{"compound": "hcp Ru (10-11)[1-210] symmetric tilt grain boundary containing Y", "system": "solute coverage of one atom per 0.66 nm²", "method": "GGA-PBEsol", "remark": "the same calculation in r2SCAN missed its lab check", "segregation energy from a substitutional site in bulk Ru (negative if bound) (most stable site) [eV]": -0.79}